At the r²SCAN-L level, MoPdV in P4/nmm shows an average volume per atom of 14.8 Å³/atom.

According to vdW-DF2, a neutral Pd-on-Co antisite in CoPdNiSi6 in P3m1 (36-atom cell, from the pure elements) (remark: doubtful: it includes the strain energy of another functional's geometry) has a formation energy E_f of 2.46 eV.

At the DFT-r2SCAN level, BaSr3Po4 in Pm-3m shows an E_form of -1.79 eV/atom.

According to DFT-HSE06, In substituting for Ge (site 7 of 10) in Ge5SiC in Imm2 (10% In) (remark: doubtful) has a DOS near E_F (about ±0.4 eV) of 0.097 states/eV per atom.

At the DFT-PBEsol level, the (0001) InMo₃S₃ surface in P6₃/m (8.8 Å thick layer) shows a theoretical energy gap of 0.00 eV.

At the DFT-HSE06 level, a neutral Ta interstitial in YTaGe in I4/mmm (30-atom cell) shows a DOS near E_F (about ±0.4 eV) of 0.532 states/eV per atom.

According to DFT (LDA), a neutral Ir-on-Li antisite in KLi6IrO6 in R-3m (28-atom cell, from the pure elements) (remark: doubtful: it includes the strain energy of another functional's geometry) has a formation energy E_f of 5.04 eV.

At the DFT-HSE06 level, a neutral Ti monovacancy in Ge₂Te₂TiZr in P4mm (24-atom host supercell, chemical potentials taken from the elemental phases) (remark: doubtful: it includes the strain energy of another functional's geometry) shows a formation energy E_f of 2.85 eV.

At the TM level, P substituting for Te (3-fold site) in Chevrel-phase Mo₃Te₄ (1 out of 16) shows a ΔE_sub of 0.93 eV.

According to PET-MAD-S 1.6+D3(BJ) (machine-learned potential), a neutral Ga monovacancy (site 5 of 8) in Ga₈S₂Se₅Te in Pm (32-atom host supercell, chemical potentials taken from the elemental phases) has a formation energy E_f of 2.36 eV.

According to DFT-r2SCAN, the (010) CoFe₂Pt₃ surface in Cmmm (17.0 Å thick layer) has a net magnetization of 1.62 μ_B/atom.

According to DFT-PBEsol, Sc2NbSi2 in P4/mbm (remark: without LO-TO splitting) has a highest-frequency Γ mode without LO–TO splitting of 405 cm^-1.

At the DFT-PBEsol level, CaIrSn₃ in I4mm shows a DOS near E_F (about ±0.4 eV) of 0.408 states/eV per atom.

According to r²SCAN+SOC, the (110) HfIrPdSc surface in F4̄3m (4.6 Å thick layer) has an electron work function of 3.72 eV.

According to DFT-PBEsol, Ti3GaAl2 in C2/m has an E_form of -0.45 eV/atom.

At the DFT-PBEsol level, a neutral H interstitial in Cr₂O₈RbSc in C2/m (48-atom host supercell, chemical potentials taken from the elemental phases) shows a formation energy E_f of -0.16 eV.

At the SevenNet-0 (machine-learned potential) level, neutral interstitial Sn in Ca₂MgPt₄Sn₃ in P4̄m2 (30-atom host supercell, chemical potentials taken from the elemental phases) shows a formation energy E_f of 1.18 eV.

At the DFT (LDA) level, Se substituting for I in I₆VZr in P3̄1m (1 out of 18) (remark: not the ground state; doubtful: it includes the strain energy of another functional's geometry) shows a ΔE_sub of 0.81 eV.

At the rVV10 level, the (001) Pd₄Te surface in P4̄2₁c (11.5 Å thick layer) shows a theoretical energy gap of 0.00 eV.

At the WC level, Na substituting for Ti in cubic Laves phase Co₂Ti (1 out of 8) shows a DOS near E_F (about ±0.4 eV) of 1.367 states/eV per atom.

At the r²SCAN+D3(BJ)-ATM level, the (110) AlNbTiW surface in P4mm (11.5 Å thick layer) shows a specific surface energy of 2.64 J/m2.

According to r²SCAN+SOC, a neutral Mo monovacancy in Al₂MoW in P4mm (32-atom host supercell, chemical potentials taken from the elemental phases) has a formation energy E_f of 3.20 eV.

According to r²SCAN+rVV10, a neutral Sc monovacancy in scandium oxyorthosilicate (Sc₂SiO₅) in I4₁/amd (calculated in a cell of 32 atoms) has a total spin magnetic moment of the cell of 3 Bohr magnetons and a largest local spin magnetic moment μ_spin of 0.556 Bohr magnetons.

At the r²SCAN+rVV10 level, the (110) MgRu₂Ta surface in Fm3̄m (8.8 Å thick layer) (remark: doubtful: it includes the strain energy of another functional's geometry) shows a specific surface energy of 2.68 J/m2.

At the BEEF-vdW level, the (110) surface of HfTaMn2 in P4/mmm (4.3 Å film) shows a net magnetization of 0.69 μ_B/atom.

According to DFT-HSE06, a substitutional Zn impurity in manganese (Mn) in Fm3̄m (1 out of 27) has a ΔE_sub of 0.37 eV.

According to WC, the (100) surface of RhPt2B in Pmmn (8.3 Å film) (remark: doubtful: it includes the strain energy of another functional's geometry) has a specific surface energy of 2.09 J/m2.

According to DFT-PBEsol, a neutral Nb monovacancy in NbO₄Ti in Pmma (24-atom host supercell, chemical potentials taken from the elemental phases) has a formation energy E_f of 4.60 eV.

At the DFT-HSE06 level, Al₄AsN₂P in R3m shows a DOS near E_F (about ±0.4 eV) of 0.057 states/eV per atom.

At the r²SCAN+SOC level, the (11-20) surface of AgGaTe2 in R3m (6.7 Å film) shows a conduction band minimum below the vacuum level of 4.58 eV.

At the DFT-r2SCAN level, Ti substituting for Al (next to 1 N) in Al₆C₃N₂ in R3̄m (1 out of 24) shows a ΔE_sub of 0.15 eV.

At the DFT-HSE06 level, Ga substituting for Si (3-fold site) in CeCoSi₂ in Cmcm (1 out of 16) (remark: doubtful: it includes the strain energy of another functional's geometry) shows a ΔE_sub of 0.59 eV.